Calculated properties

LC-ωPBE-D3(BJ)/SMD//B3LYP-D4 run on Si-Si bond scission by HF2⁻(aq) at the SiH2-SiH2 unit of cyclo-SiH2(SiH2)5 (a molecular model of a-Si), microsolvated by 3 extra waters, 1 mol/L etchant, associative route (remark: this method missed its lab check; no saddle was found, so a constrained structure stands in for it) finished: Gibbs free energy of TS2 (Si–Si bond cleavage) relative to the separated reactants at 25 °C = 114.5 kJ/mol
PBE0-D3(BJ)/SMD//B3LYP-D4 run on the aqueous cleavage of the Hf-O bond of HfF3-OSi(OH)3 (a cluster model of a silicate of Hf) by HF, 3 further explicit waters, etchant at 1 mol/L, a path on which the metal first binds the new group (remark: this method missed its lab check; in ωB97M-V/SMD it lies below a neighboring minimum, so is no barrier from that side; includes the metal's uptake of water; the metal may hold too few waters; forms with a further bridge, which can be much lower, were left out) finished: G(TS2) − G(separated reactants) for H transfer at 25 °C = -75.4 kJ/mol
ωB97M-V/SMD//B3LYP-D4 run on aqueous-phase scission of the hafnium–oxygen bond in Hf(OH)3-OHf(OH)3 (a molecular model for HfO2) by H3PO4, with 4 extra explicit water molecules and 1 M etchant, route where the new group first attaches to the metal (remark: this method missed its lab check; in ωB97M-V/SMD it lies below a neighboring minimum, so is no barrier from that side; includes the metal's uptake of water; the metal may hold too few waters; forms with a further bridge, which can be much lower, were left out) finished: G(TS2) − G(separated reactants) for H transfer at 25 °C = -133.3 kJ/mol
r2SCAN-D4/SMD//B3LYP-D4 run on rupture of the B-O bond in the BSG cluster model BF2-OSi(OH)3 by HF with HCl (aq), associative mechanism, 3 additional explicit waters, preformed etchant complex at 1 mol/L (remark: this method missed its lab check; in ωB97M-V/SMD it lies below a neighboring minimum, so is no barrier from that side) finished: G(TS2) − G(separated reactants) for H transfer at 25 °C = -34.6 kJ/mol